| formula | symmetry | system | method | remark | result |
|---|---|---|---|---|---|
| ScSbSe3 | R3m | antimony vacancy (VSb), under the most favorable growth conditions for the defect | r2SCAN+rVV10 with HSE06 band edges | further charges may be stable | formation energy with the Fermi level at midgap -1.67 eV |
| In2Y4O(010) surface | P21/m | a half layer of Y termination above Y2In2O | DFT-r2SCAN | - | E_surf 1.08 J/m^2 |
| ordered Mg0.5Zn0.5O(100) surface | Pmc21 | MgO termination above ZnO, from the bulk band edges | DFT-r2SCAN | - | ionisation energy 5.41 eV |
| alpha-quartz germania | - | substitutional nitrogen on the oxygen site adjacent to an oxygen vacancy (NO–VO) | DFT-HSE06 | N_O–v_O(+1) has rearranged away from the named sites; N_O–v_O(0) has rearranged away from the named sites | (+/0) thermodynamic transition level above the valence band edge 3.39 eV; donor ionization energy (+/0) 2.08 eV |